Computed values

According to SCAN, SrCdHf2O6 (space group Fm-3m) (remark: doubtful: the gap is so narrow that the bands may be inverted) has a hole effective mass (harmonic mean over directions) of 1.576 m_0.